First-principles data

α-cristobalite SiO2(101) with 4.9 F per nm², ligand transfer F* + AlCl2(CH3) → Cl* + AlFCl(CH3), which hands Cl to a top Si atom (originally bonded to 3 O and 1 F), 1.63 nm² cell; transition-state theory on HSE06-D3(BJ)//r²SCAN+rVV10 (remark: r2SCAN+rVV10 missed its lab check on barriers; a higher saddle may lie on the way; the products lie above the transition state); log10 of the rate of crossing the barrier in s⁻¹ (from the gas at 1 Torr, per free site, 150 °C) -3.3; log10 of the rate of crossing the barrier in s⁻¹ (from the gas at 1 Torr, per free site, 250 °C) -2.7; log10 of the rate of crossing the barrier in s⁻¹ (from the gas at 1 Torr, per free site, 350 °C) -2.2; log10 of the rate constant of crossing the barrier in s⁻¹ (from the adsorbed state, 150 °C) 1.4; log10 of the rate constant of crossing the barrier in s⁻¹ (from the adsorbed state, 250 °C) 3.4; log10 of the rate constant of crossing the barrier in s⁻¹ (from the adsorbed state, 350 °C) 4.7
gas-phase dissociative electron attachment e⁻ + AlH2(nPr) → AlH(nPr) + H⁻; CCSD(T)//ωB97X-D3(BJ) (remark: not checked against measurements); thermochemical threshold energy at 0 K 2.88 eV
gaseous Mo(NtBu)2(NMe2)2, name: bis(tert-butylimido)bis(dimethylamido)molybdenum; B2GP-PLYP-D3(BJ)//ωB97X-D3(BJ) (remark: not checked against measurements); adiabatic ionization energy 6.86 eV; adiabatic electron affinity 0.03 eV; anion vertical detachment energy 0.87 eV
gaseous Cu(N2)⁻, singlet, anion of: (dinitrogen)copper; ωB97X-D3(BJ); Hirshfeld charge on the Cu atom -0.97 e; Hirshfeld charge on the dinitrogen ligand -0.03 e
a-InGaZnO4 cooled at a rate of 3 × 10¹² K/s, Ga atom (bonded to 4 O; 3.93 Å from the defect) at an O vacancy holding one H (charge +1; as H on metal; the missing O was bonded to 1 In, 1 Ga and 2 Zn; nearest metals Zn at 1.8 Å, In at 2.2 Å, Zn at 2.3 Å, Zn at 3.0 Å and Ga at 3.1 Å); r2SCAN meta-GGA (remark: not checked against measurements; a learned potential made the glass; without the cell's charged background, about 0.2 eV higher per unit of positive charge; with the core hole its sign may differ); initial-state Ga 1s binding-energy shift (relative to its element's mean in the defect-free film) -0.19 eV; initial-state Ga 1s binding-energy shift (relative to the same atom without the defect) -0.03 eV
interstitial Ta in amorphous TaC, inserted into the largest voids, then relaxed, average over sites; RPBE on r²SCAN geometries (remark: not checked against measurements; a learned potential made the glass; the glass settled further at some sites); solution energy (against bulk Ta) -0.81 eV
initially clean Si(100)-p(2×2) with buckled dimers after adsorption of 8.5 F atoms per nm², reaction 1/2 F2(g) → F(surface), periodic surface cell, 1.18 nm² in area; RPBE//r²SCAN+rVV10 (remark: r2SCAN+rVV10 missed its lab check on metals; a rebuilt layer, which a real surface needn't reach); mean reaction energy (from zero up to this coverage) -4.23 eV; mean reaction energy (from 6.8 per nm² up to this coverage) -3.62 eV
amorphous In-Ga-Zn-O (In:Ga:Zn = 2:2:1), Zn atom (bonded to 5 O; 2.46 Å from the defect) at interstitial H (charge -1; as a hydroxyl; nearest metals Zn at 2.5 Å, Ga at 2.5 Å, In at 2.7 Å, Ga at 2.8 Å and Ga at 2.8 Å); LAK on r²SCAN geometries (remark: such values missed their lab check; a learned potential made the glass; metals trap two of the electrons, and in HSE06 such forms are almost never as stable as charge +1); quadrupole coupling C_Q of ⁶⁷Zn 15.9 MHz
a (100) superlattice of rutile TiO2 and ZrO2, 5 and 1 cation planes in turn, stress-free, space group P2, the ideal rutile cell's axes; r²SCAN+rVV10 (remark: this method missed its lab check; the rutile cell can't hold a distortion that may lower it; functionals disagree on how polar it is; the cell is polar, so this may be a frozen ferroelectric's response; undoped rutile TiO2 comes out much too soft); soft-mode frequency along a 136 cm-1; soft-mode frequency along b 136 cm-1; soft-mode frequency along c 84 cm-1; soft-mode share of the ionic permittivity along a 0.15; soft-mode share of the ionic permittivity along b 0.61; soft-mode share of the ionic permittivity along c 0.54
CH3CHCHC/W(110); rev-vdW-DF2 (remark: this method missed its lab check); formation energy (against CH4(g) and H2(g)) 2.22 eV
H-terminated Al0.25Ga0.75N(000-1), reaction Mg(C5H5)2(g) + H* → MgC5H5* + C5H6(g) (exchange with a surface group; the molecule's C atom bonds to the surface group's H atom, and the rest of the molecule stays on the surface) at a surface N atom, three out of four top-layer atoms carry H, 1.04 nm² simulation cell; ωB97M-V//r²SCAN+rVV10 (remark: not checked against measurements; one random arrangement of the alloy); adsorption energy before reaction (negative if bound) -0.91 eV; reaction energy (from the separated reactants to the separated products) -0.10 eV; reaction energy (from the separated reactants to the adsorbed products, before desorption) 0.18 eV
reaction in water with HF and Sn(OH)3(OSi(OH)3) as reactants and SiF(OH)3 and Sn(OH)4 as products, purely implicit solvation in pure water, undissociated molecules at 1 M; DLPNO-CCSD(T)/CBS//B3LYP-D4 plus ωB97M-V/SMD solvation (remark: checked against only a few measurements; the continuum hydrates HF too weakly); Gibbs energy of reaction at 25 °C -40.5 kJ/mol
Ge(100)-(2×1), with one H on each dimer atom versus amorphous SiO2 with 4.1 OH per nm², initial uptake of SiH3Cl with no inhibitor, precursor at 10 Pa; transition-state theory on ωB97M-V//r²SCAN+rVV10 (no better than guessing on published processes) (remark: r2SCAN+rVV10 missed its lab check on sticking probabilities; first steps on ideal surfaces, not a film's selectivity; one patch of a glass that a learned potential made; the limits are for a further step that takes 1 s or no time; the slab has a lower form; this approach missed its lab check on selectivity); lower limit of log10 of the uptake rate on H-terminated Ge over that on SiO2 (400 °C) -6.4; lower limit of log10 of the uptake rate on H-terminated Ge over that on SiO2 (500 °C) -5.4; upper limit of log10 of the uptake rate on H-terminated Ge over that on SiO2 (400 °C) -5.2; upper limit of log10 of the uptake rate on H-terminated Ge over that on SiO2 (500 °C) -4.3
(-111)-oriented monoclinic HfO2 after surface hydroxylation (2.3 × 10¹⁴ terminal and 2.3 × 10¹⁴ bridging OH groups/cm²), surface Hf atom (bonded to 6 O, and to C of the adsorbate; 1.6 Å below the adsorbate-free surface's top heavy atom) beside intact adsorbed pyrrole, θ = 0.76 nm⁻²; HSE06 ΔSCF on r²SCAN+rVV10 geometries (remark: its lab check passed, but had no case like this; less sure for a transition metal in a compound); core-level Hf 4f7/2 binding-energy shift (relative to the substrate's own line) 0.20 eV
a-TiO2 (4.1 OH/nm²), reaction SiMe2(NMe2)2 → SiMe2(NMe2)* + NMe2* (SiMe2(NMe2)2 = bis(dimethylamino)dimethylsilane), 1.46 nm² of surface per supercell; optB88-vdW//r²SCAN+rVV10 (remark: not checked against measurements; one patch of a glass that a learned potential made); reaction energy (from the separated reactants to the adsorbed products, with the surface annealed) -1.59 eV
the reaction CH3C(CH2)N* → CH3CCH2* + N* on Al-terminated θ-CuAl2(001); harmonic transition-state theory on RPBE//rev-vdW-DF2; log10 of the forward rate constant in s⁻¹ (200 °C) 2.0; log10 of the forward rate constant in s⁻¹ (300 °C) 3.9; log10 of the forward rate constant in s⁻¹ (400 °C) 5.2; log10 of the backward rate constant in s⁻¹ (300 °C, per site at unit coverages) -0.3